ordered MgSe0.75Te0.25 (010) surface (Cm), slab thickness = 6.5 Å; DFT (PBEsol); surface energy: 0.44 J/m²
ordered PtSe0.25S1.75 (P3m1), 2D sheet, layer count 3; HSE03; calculated smallest direct gap: 1.279 eV
bcc potassium, substitutional rubidium atom, 1 of 32 replaced; PBE+D3(BJ) (remark: doubtful: it includes the strain energy of another functional's geometry); substitution energy: 0.01 eV
MgFe2O3 (magnesium iron oxide), (001) thin film, thickness ≈ 13 Å; PBE+D2; work function: 3.18 eV
Cu3In2AlO6 (copper indium aluminum oxide) (C2/m); PBE+U+D3(BJ) (remark: doubtful); hole mass (harmonic mean over directions): 2.426 m_e
GeSiC (11-20) surface (P3m1), slab thickness = 5.0 Å; DFT (PBEsol); calculated band gap: 0.00 eV
GST124 (R3m), 2D sheet, 1 monolayer; HSE06 hybrid DFT; calculated band gap: 0.66 eV
In2SeS (R3m), sheet, 3 layers; RPBE+D3 (remark: doubtful); electron affinity: 4.77 eV
TiVSi4 (titanium vanadium silicide) (F222); MACE-MPA-0 (machine-learned potential); volume: 13.2 Å³ per atom
cubic cesium lead fluoride (Pm-3m); HSE06@PBE; calculated band gap: 3.69 eV
PdNiGeSi (100) surface (Pmn2_1), slab thickness = 6.9 Å; DFT (PBEsol); density of states within about 0.2 eV of the Fermi level: 0.430 states/eV per atom
CuAl5 intermetallic (P2/m); DFT (PBEsol); density of states within about 0.2 eV of the Fermi level: 0.392 states/eV per atom
SrMg2 Laves phase; PET-MAD-S 1.6 (machine-learned potential); formation energy: -0.13 eV per atom; vs experiment: formation enthalpy -21.3 kJ/mol (MgZn2 type (C14), 298 K)
InGa5P6 (indium gallium phosphide) (Cm); DFT (PBEsol); lowest optical phonon at the zone centre (negative if imaginary): 70.76 cm⁻¹
Zr3CN (R3c), neutral nitrogen vacancy defect, 30-atom simulation cell; DFT (PBE); density of states within about 0.4 eV of the Fermi level: 0.632 states/eV per atom
NbMo (Cmmm), (010) surface, 9.2 Å film; DFT (PBE); surface energy: 2.42 J/m²